compound & case & method & Si-Cl distance (bond that the reaction forms) [Å] & Si-Cl Mayer bond order (bond that the reaction forms) \\
\hline
an intermediate of the gas-phase ligand exchange YCl3 + SiH2Cl2 → YHCl2 + SiHCl3 & singlet, with both the old and the new bonds & ωB97X-D3(BJ) & 2.21 & 0.83 \\